The Be$_{\mathrm{Al}}$ defect in AlISe (space group Pnma, no. 62) was studied in the study of a defect (r2SCAN+rVV10, along one configuration coordinate), where its defect electron-phonon coupling strength (Huang-Rhys S) equals 14.8.

GaRu$_2$Sc (space group P4/mmm, no. 123) was studied in DFT (r2SCAN) (remark: the magnetic order is undecided), where its maximum local moment m$_{max}$ equals 0.19 Bohr magnetons, its net magnetization equals 0.07 T, its absolute value of the spin polarization at E$_F$ equals 23 % and its energetic preference for ferromagnetism over the lowest-lying alternative ordering equals 1 meV per magnetic atom.

Within DFT (r2SCAN), Mg5Zn4O9 (space group C2/m) is found to have a calculated band gap of 3.55 eV.

Mg$_4$MnN$_6$Ta (space group C2/m, no. 12) was studied in DFT (r2SCAN), where its average volume per atom equals 9.9 Å3/atom.

Within DFT (r2SCAN), the (10-12) surface of LaPaNi2Si2 (space group P-3m1) (no spin) is found to have a work function φ of 3.57 eV.

Within r2SCAN+rVV10, As$_3$HSbSc$_4$ (space group Pmm2, no. 25) (spin-unpolarized) is found to have a calculated band gap of 0.00 eV.

H$_2$Na$_2$TeZn (space group Pmmn, no. 59) was studied in r2SCAN+rVV10, where its bulk modulus B equals 25 GPa.

The (100) surface of Ba2CaWO6 (space group Fm-3m) was studied in DFT (r2SCAN), where its surface formation energy equals 1.08 J/m².

A (100)-oriented surface of CaCd$_3$S$_4$ (space group Pm-3m, no. 221) was studied in DFT (r2SCAN), where its surface formation energy equals 0.35 J/m².

EuHgP$_2$Sn$_2$ (space group P-3m1, no. 164) was studied in r2SCAN+rVV10 (remark: with spin-orbit coupling), where its E$_{hull}$ (compound itself excluded from the hull) equals 41 meV atom⁻¹.

As$_4$GeNaSn$_3$Sr (space group R3m, no. 160) was studied in r2SCAN+rVV10, where its bulk modulus B equals 46 GPa.

Within DD-r2SCANH with spin-orbit coupling, wurtzite SZn (space group P6$_3$mc, no. 186) is found to have a smallest vertical gap relative to the band gap E$_g$, both from DD-r2SCANH of 0.00 eV.

BaCuScTe$_3$ (space group Cmcm, no. 63) was studied in DFT (r2SCAN), where its heat of formation equals -1.36 eV per atom.

Interstitial H in Mg21Ta10N30 (space group P-1) was studied in DFT (r2SCAN) (remark: may include the filling of a band), where its interstitial hydrogen binding energy equals 0.71 eV.

Hf$_{26}$N$_{35}$ (space group C2/m, no. 12) was studied in DFT (r2SCAN), where its bulk modulus B equals 205 GPa.

Within r2SCAN+U+rVV10, Ni2CrCl6 (space group C2/m) is found to have an average volume per atom of 20.8 Å3/atom.

A (100)-oriented surface of As$_2$Ba$_4$Te (space group I-42d, no. 122) was studied in DFT (r2SCAN) (remark: may be polar), where its surface formation energy equals 0.63 J/m².

LiMnScWO6 (space group R3) was studied in DFT (r2SCAN), where its mass per unit volume equals 5.88 g/cm^3, its E$_{hull}$ (compound itself excluded from the hull) equals 40 meV atom⁻¹ and its cohesive energy E$_c$ equals 6.04 eV per atom.

Within DFT (PBEsol), a (201)-oriented surface of Ni$_4$ScSi (space group Cmmm, no. 65) (spin-unpolarized) is found to have a work function φ of 4.61 eV.

LiTcO4 (space group F-43m) was studied in HSEsol, where its heat of formation equals -1.63 eV per atom.

Within r2SCAN0, F$_{48}$In$_8$LaSc$_7$ (space group R-3, no. 148) is found to have an average volume per atom of 16.0 Å3/atom.

A (110)-oriented surface of AlCoFeSi (space group F-43m, no. 216) was studied in PET-MAD, on structures that it relaxed and DFT didn't (remark: on (110), O next to Al and Fe, H to Fe), where its activation energy for H$_2$O* dissociation (ML potential energies and geometries) equals 0.51 eV and its transition-state energy E$_{TS}$ for dissociative adsorption of H$_2$O (ML force field for both relaxation and energies) equals -0.02 eV.

Within HSEsol, Be$_8$PdTe$_{32}$Zn$_{23}$ (space group C2, no. 5) is found to have an average volume per atom of 26.2 Å3/atom.

Within DFT (r2SCAN), Pd$_{16}$Sc$_6$Si$_7$ (space group Fm-3m, no. 225) is found to have a rigidity modulus of 62 GPa and a Young's modulus of elasticity of 161 GPa.